DFT results

- Si: silicon with 1 C, 1 O and 2 Si added, structure 4327b4: PBEsol energy relative to the initial configuration 0.39 eV
- HfO2: polar orthorhombic HfO2 with 1 C and 1 Zr added, and 1 Hf and 2 O removed, in charge state +2, structure 357bd7: r2SCAN energy relative to the initial configuration -0.19 eV